RPBE gives a Zn_{Si} center in CoSi in P2_13 (remark: not checked against measurements) an E_f − E_f,min for Zn sites, Co-rich limit bounded by zero native defect formation energy of 0.00 eV, an E_f − E_f,min for Zn sites, Si-rich limit bounded by zero native defect formation energy of 0.56 eV and a defect formation energy relative to the lowest-energy Zn site, with chemical potentials halfway between their extremes of 0.00 eV.
RPBE predicts that a Zn_{i} center in CoSi2 in Fm-3m (remark: not checked against measurements) has an E_f − E_f,min for Zn sites, Co-rich limit bounded by zero native defect formation energy of 0.93 eV, an E_f − E_f,min for Zn sites, Si-rich limit bounded by zero native defect formation energy of 1.22 eV and a defect formation energy relative to the lowest-energy Zn site, with chemical potentials halfway between their extremes of 0.77 eV.